DFT results

transition-state theory on optB88-vdW//r2SCAN+rVV10 gives (2,4-dimethylpentadienyl)(ethylcyclopentadienyl)ruthenium adsorbed on a full inhibitor layer of butylphosphonic acid (bound by BuPO3H2 → PC4H10O3* + ½ H2; 5.7 per nm²), less one molecule per cell, on bare Ru(0001) (1.57 nm² cell, gas at 10 Pa) (remark: not checked against measurements; the reference layer relaxed to a lower form; with estimated vibrations) a base-10 logarithm of the equilibrium fractional coverage of the intact adsorbate at 250 °C, without reactions of -8.5.
transition-state theory on rev-vdW-DF2//r2SCAN+rVV10 gives bis(ethylcyclopentadienyl)ruthenium adsorbed on a full inhibitor layer of (3-aminopropyl)triethoxysilane (bound by APTES + H* → SiC7H18NO2* + C2H6O; 1.4 per nm²), less one molecule per cell, on amorphous SiO$_{2}$ surface bearing 4.1 OH groups per nm² (1.45 nm² slab cell, gas phase at 10 Pa) (remark: not checked against measurements; one patch of a glass that a learned potential made; the slab has a lower form; with estimated vibrations) a base-10 logarithm of the equilibrium fractional coverage of the intact adsorbate at 250 °C, without reactions of -4.8.
transition-state theory on rev-vdW-DF2//r2SCAN+rVV10 gives RuO4 adsorbed on a full inhibitor layer of benzenethiol (bound by PhSH + NH2* → C6H5S* + NH3; 3.4 per nm²), less one molecule per cell, on amorphous Si3N4 with 4.3 NH2 and 4.3 NH per nm² (1.16 nm² cell, gas at 10 Pa) (remark: not checked against measurements; one patch of a glass that a learned potential made; the slab has a lower form; with estimated vibrations) a base-10 logarithm of the equilibrium fractional coverage of the intact adsorbate at 250 °C, without reactions of -8.4.
transition-state theory on rev-vdW-DF2//r2SCAN+rVV10 predicts that MoO2Cl2 adsorbed on a full inhibitor layer of diethyl sulfide (bound by Et2S → C2H5S* + C2H5*; 2.2 per nm²), less one molecule per cell, on bare TiN(100) (1.78 nm² cell, gas at 10 Pa) (remark: not checked against measurements; with estimated vibrations) has a base-10 logarithm of the equilibrium fractional coverage of the intact adsorbate at 400 °C, without reactions of 0.0.
transition-state theory on r2SCAN+rVV10 predicts that bis(ethylcyclopentadienyl)ruthenium adsorbed on a full inhibitor layer of acetic acid (bound by AcOH → C2H3O2* + ½ H2; 7.4 per nm²), less one molecule per cell, on bare W(110) slab (1.48 nm² slab cell, gas phase at 10 Pa) (remark: not checked against measurements; with estimated vibrations) has a base-10 logarithm of the equilibrium fractional coverage of the intact adsorbate at 250 °C, without reactions of -10.8.
transition-state theory on ωB97M-V//r2SCAN+rVV10 predicts that Mo(CO)6 adsorbed on a full inhibitor layer of ethanethiol (bound by EtSH + OH* → C2H5S* + H2O; 4.5 per nm²), less one molecule per cell, on amorphous Al$_{2}$O$_{3}$ surface bearing 7.2 OH groups per nm² (1.11 nm² slab cell, gas phase at 10 Pa) (remark: not checked against measurements; one patch of a glass that a learned potential made; the slab has a lower form; with estimated vibrations) has a base-10 logarithm of the equilibrium fractional coverage of the intact adsorbate at 250 °C, without reactions of -6.1.
transition-state theory on optB88-vdW//r2SCAN+rVV10 predicts that bis(ethylcyclopentadienyl)ruthenium adsorbed on a full inhibitor layer of methanethiol (bound by MeSH → CH3S* + ½ H2; 6.1 per nm²) on bare Cu(111) slab (1.48 nm² slab cell, gas phase at 10 Pa) (remark: not checked against measurements; with estimated vibrations) has a base-10 logarithm of the equilibrium fractional coverage of the intact adsorbate at 250 °C, without reactions of -5.8.
transition-state theory on r2SCAN+rVV10 gives bis(ethylbenzene)molybdenum adsorbed on a full inhibitor layer of aniline (bound by aniline → C6H6N* + ½ H2; 2.6 per nm²) on bare Mo(110) slab (1.54 nm² slab cell, gas phase at 10 Pa) (remark: not checked against measurements; a structure isn't fully relaxed; with estimated vibrations) a base-10 logarithm of the equilibrium fractional coverage of the intact adsorbate at 250 °C, without reactions of -6.4.
transition-state theory on rev-vdW-DF2//r2SCAN+rVV10 gives H2O adsorbed on a full inhibitor layer of pyrrole (bound by pyrrole + OH* → C4H4N* + H2O; 3.3 per nm²) on amorphous HfO$_{2}$ surface bearing 6.7 OH groups per nm² (1.19 nm² slab cell, gas phase at 10 Pa) (remark: r2SCAN+rVV10 missed its lab check on layers' densities and losses; one patch of a glass that a learned potential made) a base-10 logarithm of the equilibrium fractional coverage of the intact adsorbate at 250 °C, without reactions of -3.8.
transition-state theory on r2SCAN+rVV10 gives TiCl4 adsorbed on bare Co(0001) slab (0.84 nm² slab cell, gas phase at 10 Pa) a base-10 logarithm of the equilibrium fractional coverage of the intact adsorbate at 250 °C, without reactions of 0.0.
transition-state theory on HSE06-D3(BJ)//r2SCAN+rVV10 predicts that MoCl5 adsorbed on a full inhibitor layer of acetylacetone (enol) (bound by Hacac + OH* → C5H7O2* + H2O; 2.0 per nm²), less one molecule per cell, on amorphous TiO$_{2}$ surface bearing 4.1 OH groups per nm² (1.46 nm² slab cell, gas phase at 10 Pa) (remark: not checked against measurements; one patch of a glass that a learned potential made; with estimated vibrations) has a base-10 logarithm of the equilibrium fractional coverage of the intact adsorbate at 400 °C, without reactions of -3.2.